First-principles data

Within transition-state theory on ωB97M-V//r2SCAN+rVV10, tetrakis(dimethylamido)zirconium adsorbed on a full inhibitor layer of acetic acid (bound by AcOH + OH* → C2H3O2* + H2O; 4.5 per nm²), less one molecule per cell, on hydroxylated m-ZrO2(-111) surface (4.5 bridging OH/nm²) (A = 1.33 nm² per cell) (remark: not checked against measurements; with estimated vibrations) is found to have a Arrhenius activation energy of molecular desorption (250 °C) of 1.18 eV, a log10 of the rate constant of molecular desorption in s⁻¹ (150 °C) of 8.3, a log10 of the rate constant of molecular desorption in s⁻¹ (250 °C) of 11.0 and a log10 of the rate constant of molecular desorption in s⁻¹ (350 °C) of 12.8.

the (11-20) 180° domain wall in wurtzite Al0.750Gd0.250N (armchair polarity-inversion boundary, single sample of random alloy occupancy over 240 sites) was studied in HSE06 on r2SCAN+rVV10 geometries (remark: not checked against measurements), where its wall energy equals 228 mJ/m² and its mean barrier for the wall to move one step, held flat equals 182 mJ/m².

Within ωB97M-V//ωB97X-D3(BJ), the dissociative attachment of a free electron to InClBr2 (gas phase, products InBr2⁻ and Cl) (remark: not checked against measurements) is found to have a thermochemical threshold energy at 0 K of 0.36 eV.

HNMe2 adsorbed on amorphous SiO2 with 4.1 OH per nm² (0.69 intact molecules per nm²) was studied in r2SCAN+rVV10 (remark: this method missed its lab check; one small patch, and a learned potential made the glass; the surface is metastable, as it has a lower form; at best metastable, as a reacted form is lower in r2SCAN+rVV10), where its adsorption energy (negative if bound) equals -0.96 eV.

Within HSE06, the Ta_Be defect in bromellite (beryllium oxide) is found to have a highest stable charge of 3 e and a lowest stable charge of -4 e.

Within r2SCAN, an O atom (of a hydroxyl; neighbours Zn at 1.98 Å (which has 4 O), Zn at 1.99 Å (5 O), In at 2.13 Å (5 O); H at 1.030 Å; 1.03 Å from the defect) at interstitial H (charge +1; as a hydroxyl; nearest metals Zn at 2.4 Å, Zn at 2.5 Å, Zn at 2.6 Å, Ga at 2.6 Å and In at 2.6 Å) in a-InGaZnO4 (cooling rate 270 K/ps) (remark: not checked against measurements; a learned potential made the glass; without the cell's charged background, about 0.2 eV higher per unit of positive charge; with the core hole its sign may differ) is found to have an initial-state O 1s binding-energy shift (relative to its element's mean in the defect-free film) of 0.46 eV and an initial-state O 1s binding-energy shift (relative to the same atom without the defect) of 0.91 eV.

gaseous SnBr3⁺ (singlet, cation of: tin tribromide) was studied in ωB97X-D3(BJ), where its Sn-Br distance (center to ligand) equals 2.359 Å and its Br-Sn-Br angle equals 120 degrees.

the transition state of the gas-phase ligand exchange MoO2Br2 + SiH2I2 → MoO2BrI + SiH2BrI (singlet path) was studied in ωB97X-D3(BJ), where its Si-Br distance (forming bond) equals 2.45 Å and its Si-Br Mayer bond order (forming bond) equals 0.71.